Zr2GaC [P63/mmc], (11-20) surface, 8.2 Å film / r2SCAN / work function: 2.91 eV
tetragonal tungsten arsenide (W5As4) [I4/m], (110) slab, 20.3 Å film / HSE06 / density of states within about 0.2 eV of the Fermi level: 0.313 states/eV per atom
SrRhGeSi2 [I4mm], Cu substituting for Si, 1 in 10 / PBEsol / substitution energy: 1.22 eV
hexagonal Mn6Ge2P [P-62m] / r2SCAN / energy of formation: -0.35 eV/atom